r2SCAN+rVV10 predicts that monoclinic Ag$_{2}$In$_{2}$TeS$_{3}$ (C2, No. 5) has a Δa/a$_{0}$ in percent at a ΔV/V$_{0}$ of 1% of 0.32, an axial strain ε$_{b}$ (%) at a volume strain of 1% of 0.42 and a percentage change in lattice constant c for a volume change of 1% of 0.24.
r2SCAN+rVV10 gives hexagonal PdO$_{2}$ (palladium oxide) (P6$_{3}$mc, No. 186) a vibrational Helmholtz free energy at 50 K of 79 meV/atom, a vibrational Helmholtz free energy at 100 K of 78 meV/atom, a vibrational Helmholtz free energy at 200 K of 72 meV/atom, a vibrational Helmholtz free energy at 298 K of 60 meV/atom, a vibrational Helmholtz free energy at 600 K of -11 meV/atom and a vibrational Helmholtz free energy at 1000 K of -158 meV/atom.
DFT (r2SCAN) gives cubic Y-Ni-Ga compound Y$_{3}$Ni$_{6}$Ga$_{2}$ (Im$\bar{3}$m, No. 229) a plasma frequency ω$_{p}$ of 2.2 eV, a r.m.s. band velocity at the Fermi level of 0.22 ×10⁶ m/s, a total DOS at the Fermi level (both spins) of 0.60 per eV per atom, an electron-phonon coupling parameter λ$_{ep}$ of 0.40, a transport electron-phonon coupling constant of 0.37 and a λ$_{tr}$-weighted median phonon energy of 16 meV.
r2SCAN + SOC gives holes in Ba2AlH7 (C2/c) a thermoelectric power at 600 K and a carrier density of 1e+18 cm⁻³ of 733 uV/K, a thermoelectric power at 600 K and a carrier density of 1e+19 cm⁻³ of 535 uV/K, a thermoelectric power at 600 K and a carrier density of 1e+20 cm⁻³ of 337 uV/K and a thermoelectric power at 600 K and a carrier density of 1e+21 cm⁻³ of 145 uV/K.
DFT (r2SCAN) predicts that hexagonal MgZrSe$_{2}$ (magnesium zirconium selenide) (P6$_{3}$/mmc, No. 194) has a highest polar LO phonon frequency of 346 cm⁻¹.
DFT (r2SCAN) predicts that rhombohedral Mg$_{2}$GaSbO$_{6}$ (R3, No. 146) (remark: signs depend on the cell's orientation) has an electro-optic tensor element r$_{13}$ of -1.32 pm/V, an electro-optic tensor element r$_{33}$ of 0.40 pm/V, an electro-optic tensor element r$_{51}$ of 0.34 pm/V, an electro-optic tensor element r$_{11}$ of -0.32 pm/V, an electro-optic tensor element r$_{22}$ of -0.25 pm/V and an electro-optic tensor element r$_{41}$ of 0.13 pm/V.
DFT (r2SCAN) predicts that cubic Cs$_{2}$PtH$_{6}$ (cesium platinum hydride) (Fm$\bar{3}$m, No. 225) has a vibrational Helmholtz free energy at 50 K of 140 meV/atom, a vibrational Helmholtz free energy at 100 K of 136 meV/atom, a vibrational Helmholtz free energy at 200 K of 121 meV/atom, a vibrational Helmholtz free energy at 298 K of 101 meV/atom, a vibrational Helmholtz free energy at 600 K of 13 meV/atom and a vibrational Helmholtz free energy at 1000 K of -147 meV/atom.
DFT (r2SCAN) gives rhombohedral LiGaGeO$_{4}$ (R$\bar{3}$, No. 148) a mean Li on-site force constant of 84 N/m, a mean Ga on-site force constant of 392 N/m, a mean Ge on-site force constant of 580 N/m and a mean O on-site force constant of 280 N/m.
HSE06 + SOC gives negative charge carriers (e⁻) in usovite (Ba$_{2}$CaMgAl$_{2}$F$_{14}$) a thermoelectric power at 300 K and a carrier density of 1e+18 cm⁻³ of -406 uV/K, a thermoelectric power at 300 K and a carrier density of 1e+19 cm⁻³ of -215 uV/K and a thermoelectric power at 300 K and a carrier density of 1e+20 cm⁻³ of -71 uV/K.
r2SCAN+rVV10 gives MgHg2S3 (Imm2) (at 300 K) a lattice thermal conductivity κ$_{L}$ of an individual 100 nm crystallite along the a axis of 1.5 W/m-K, a b-axis lattice thermal conductivity of a single 100 nm grain of 0.41 W/m-K and a phonon thermal conductivity in the c direction inside one 100 nm grain of 0.51 W/m-K.
r2SCAN + SOC gives holes in the valence band of hexagonal LaPdP (lanthanum palladium phosphide) (P6$_{3}$/mmc, No. 194) (remark: The undoped crystal's own electrons and holes change the coefficient by 10 μV/K or more up to 10²⁰ per cm³ at 300 K, up to 10²¹ at 600 K and up to 10²¹ at 900 K, and the second set's often at heavier doping and lower temperature too. Those values, of which some even have their sign reversed, hang on the overlap, and on giving electrons and holes the same relaxation time. r2SCAN can close a real gap. HSE06 gives these bands no gap) a (PF/τ)_max (300 K) of 0.67 ×10¹⁰ W/(m K² s), a (PF/τ)_max (600 K) of 2.0 ×10¹⁰ W/(m K² s) and a (PF/τ)_max (900 K) of 3.3 ×10¹⁰ W/(m K² s).
HSE06 + SOC predicts that holes in AgSnVO5 (C2/c) (remark: The holes are so heavy that they may hop rather than move in bands, which the calculation assumes) has a thermoelectric power at 900 K and a carrier density of 1e+18 cm⁻³ of 818 uV/K, a thermoelectric power at 900 K and a carrier density of 1e+19 cm⁻³ of 619 uV/K, a thermoelectric power at 900 K and a carrier density of 1e+20 cm⁻³ of 421 uV/K and a thermoelectric power at 900 K and a carrier density of 1e+21 cm⁻³ of 219 uV/K.